## the gas-phase oxidative addition Ir(acac)(cod) + SiH2Cl2 → Ir(SiH2Cl)(acac)(cod)Cl, acac: acetylacetonate, cod: 1,5-cyclooctadiene
ωB97X-D3(BJ) results
activation entropy at 298 K and 1 bar (from separated reactants, singlet path): -195.8 J/(mol K)
zero-point contribution to the activation enthalpy (from separated reactants, singlet path): 6.0 kJ/mol

## reaction Ir(C5H5)(cod) + HCOOH → Ir(HCOO)(cod) + C5H6 in the gas phase, cod: 1,5-cyclooctadiene
ωB97X-D3(BJ) results
activation entropy at 298 K and 1 bar (from separated reactants, singlet path): -183.9 J/(mol K)
zero-point contribution to the activation enthalpy (from separated reactants, singlet path): -9.7 kJ/mol

## protonolysis reaction GeH(NH2)3(g) + NH3(g) → Ge(NH2)4(g) + H2(g)
ωB97X-D3(BJ) results
activation entropy at 298 K and 1 bar (from separated reactants, singlet path): -163.9 J/(mol K)
zero-point contribution to the activation enthalpy (from separated reactants, singlet path): -3.4 kJ/mol

## the gas-phase protolysis MoO(OH)Cl3 + H2O → MoO(OH)2Cl2 + HCl
ωB97X-D3(BJ) results
activation entropy at 298 K and 1 bar (from separated reactants, singlet path): -164.9 J/(mol K)
zero-point contribution to the activation enthalpy (from separated reactants, singlet path): -0.8 kJ/mol

## protonolysis reaction GeCl4(g) + H2O2(g) → GeCl3OOH(g) + HCl(g)
ωB97X-D3(BJ) results
activation entropy at 298 K and 1 bar (from separated reactants, singlet path): -148.9 J/(mol K)
zero-point contribution to the activation enthalpy (from separated reactants, singlet path): -7.5 kJ/mol

## protonolysis reaction Pt(NH2)F5(g) + NH3(g) → Pt(NH2)2F4(g) + HF(g)
ωB97X-D3(BJ) results
activation entropy at 298 K and 1 bar (from separated reactants, triplet path): -124.2 J/(mol K)
zero-point contribution to the activation enthalpy (from separated reactants, triplet path): -2.5 kJ/mol

## abstraction reaction GaF3 + SiCl3 → GaF2 + SiCl3F in the gas phase
ωB97X-D3(BJ) results
activation entropy at 298 K and 1 bar (from separated reactants, doublet path): -160.1 J/(mol K)
zero-point contribution to the activation enthalpy (from separated reactants, doublet path): 2.1 kJ/mol

## gas-phase reaction Hf(N(CH3)2)3Cp + cyclo[CH2SiH2CH2SiH2] → Hf(CH2SiH2CH2SiH2(cyclo[CHCHCHCHCH]))(N(CH3)2)3, second reactant: a molecular model of a carbosilane ring of two Si; surface modeled: a low-k organosilicate
ωB97X-D3(BJ) results
remark: another of the model's groups binds in the highest saddle, which may lie too low
activation entropy at 298 K and 1 bar (from separated reactants, singlet path): -196.2 J/(mol K)
zero-point contribution to the activation enthalpy (from separated reactants, singlet path): 6.3 kJ/mol

## protolytic ligand exchange Al(CH3CH(CH3)O)(CH3)2 + PH3 → Al(CH3)2(PH2) + CH3CH(CH3)OH in the gas phase
ωB97X-D3(BJ) results
activation entropy at 298 K and 1 bar (from separated reactants, singlet path): -167.0 J/(mol K)
zero-point contribution to the activation enthalpy (from separated reactants, singlet path): -0.2 kJ/mol

## gas-phase protolysis Al(CH3CH(CH3)O)(CH3)2 + CH3OH → Al(CH3CH(CH3)O)(CH3O)(CH3) + CH4
ωB97X-D3(BJ) results
activation entropy at 298 K and 1 bar (from separated reactants, singlet path): -181.2 J/(mol K)
zero-point contribution to the activation enthalpy (from separated reactants, singlet path): -3.6 kJ/mol